{"compound": "BF3 adsorbed on Ru(0001), with a quarter layer of O in hcp hollows (2×2)", "system": "coverage 0.99 per nm², intact", "method": "r2SCAN+rVV10", "shortest F_ads–Ru_surf bond distance [Å]": 2.27, "shortest B_ads–O_surf bond distance [Å]": 1.54, "maximum adsorption-induced B–F bond length change [Å]": 0.170}